Computed values

bare tetragonal W2N(001), of the β-Mo2N type, ordered monolayer of the thiol C8H18S (R-SH → RS* + ½ H2, R = octyl), 5.46 molecules per nm², 1 per cell by optB88-vdW on rev-vdW-DF2 geometries (remark: not checked against measurements; noisy by about 0.05 eV) -> Φ_bare 4.23 eV
otherwise clean InAs(110) surface, reaction C2H5* + H* → C2H6(g) (recombinative desorption) at two bonded surface atoms (In-C2H5 and As-H), 1.57 nm² cell by transition-state theory on r2SCAN+rVV10 (remark: this method missed its lab check on barriers) -> log10 of the rate constant in s⁻¹ at 400 °C 2.5, log10 of the rate constant in s⁻¹ at 550 °C 4.4, log10 of the rate constant in s⁻¹ at 700 °C 5.7
β-Si3N4(0001) with 6.0 NH2 and 6.0 NH per nm², band of the scissor of NH2 bonded to Si (5 modes per cell) at the reacting site before the step Ru(dmbd)(CO)3 → Ru(dmbd)(CO)2* + CO (dmbd = 2,3-dimethylbutadiene), 1.5 nm² cell by rev-vdW-DF2 (remark: not checked against measurements) -> infrared intensity I⊥ (per cell, field perpendicular to the surface plane) 150 km/mol
gas-phase ligand exchange Cu(dmap)2 + AlCl3 → Cu(dmap)Cl + Al(dmap)Cl2, dmap: 1-dimethylamino-2-propoxide by PBE0-D3(BJ)//ωB97X-D3(BJ) (remark: not checked against measurements) -> enthalpy of reaction at 298 K -127.1 kJ/mol
non-crystalline In–Ga–Zn oxide with [In]:[Ga]:[Zn] = 5:1:6, Zn atom (bonded to 4 O and 1 H; to 5 O without the defect; 1.93 Å from the defect) at interstitial H (charge -1; as H on metal; nearest metals Zn at 1.7 Å, Zn at 1.9 Å, In at 2.3 Å, Zn at 2.5 Å and Zn at 3.1 Å) by HSE06 on r2SCAN geometries (remark: such values missed their lab check; a learned potential made the glass; usually not the lowest form at this charge; includes a lasting rearrangement of the glass) -> ⁶⁷Zn quadrupole coupling constant (C_Q) -35.4 MHz
SiCl4 on the Si-terminated (110) surface of Mo3Si precovered with 7.4 Cl/nm², 1.35 nm² cell by rev-vdW-DF2 (remark: this method missed its lab check on clean surfaces) -> energy of adsorption (negative = exothermic) -0.34 eV, adsorption energy difference from the bare surface (positive if weaker) 0.10 eV
a bilayer of GaSe-type GaInS2 (S-Ga-In-S from the bottom) on HfSe2 in AbC BaaB stacking, sites lettered from the bottom, anions in capitals, strained to a common lattice by rev-vdW-DF2 (remark: not checked against measurements) -> potential step (top vacuum minus bottom vacuum) -401.5 mV, ω_shear (rigid layers) 12.2 1/cm, out-of-plane rigid-layer mode frequency 26.9 1/cm
gaseous GeHMeCl2, name: dichloro(methyl)germane by binary-encounter-Bethe (BEB) theory on G0W0 levels//ωB97X-D3(BJ) (remark: not checked against measurements) -> electron energy E_max at peak ionization cross section 67 eV
cubic ZnS (F-43m) with I on 1.56% of the S sites (4.0×10²⁰ cm⁻³), periodic array of neutral dopants, at the undoped r2SCAN lattice, no spin-orbit coupling by TASK on r2SCAN geometries (remark: not checked against measurements) -> number of conduction-band electrons per donor 1
zinc-blende GaAs, Pd_{Ga} defect, charge -1, spin 1, about C3v symmetry, nucleus: As with 3 Ga at 2.41 Å and 1 Pd at 2.46 Å, 2.46 Å from the atom with the most spin by DD-PBE0 on HSE06 geometries (remark: the ground state is unsure; sensitive to the k-mesh) -> quadrupole coupling constant e²qQ/h of ⁷⁵As -80.0 MHz, site spin magnetisation (Voronoi-cell integration) 0.026 electrons
gas-phase ion-pair formation e⁻ + YH(NEtMe)2 → Y(NEtMe)2⁺ (rearranged) + H⁻ + e⁻ by B2GP-PLYP-D3(BJ)//ωB97X-D3(BJ) (remark: not checked against measurements) -> thermochemical threshold at 0 K 7.26 eV
h-BN, V_{B}-Si_{B} complex, at the measured lattice, charge 0 by r2SCAN meta-GGA (remark: such values missed their lab check, which had only other elements) -> initial-state B 1s core-level binding energy shift relative to the pristine crystal for an atom 3.5 Å from the defect center -0.43 eV, initial-state B 1s core-level binding energy shift relative to the pristine crystal for an atom 3.9 Å from the defect center -0.06 eV